InSb (Pmmn), (010) surface, 17.5 Å film; DFT (LDA); work function: 4.4 eV [expt.: InSb (zinc blende, F-43m): work function 4.77 eV]
Nb3CN2 (Immm), (001) surface, 9.5 Å film; DFT (PBE); theoretical band gap: 0.0 eV
trigonal LiTi₃S₆ (lithium titanium sulfide) (P3̄m1, #164); GFN1-xTB (tight binding) (remark: doubtful: it relaxed to a cell whose proportions differ from the given one's by over 8%); density of states within about 0.4 eV of the Fermi level: 0.822 states/eV per atom
rhombohedral TaMo₄ intermetallic (R3̄m, #166); DFT (PBEsol); volume: 16 Å³/atom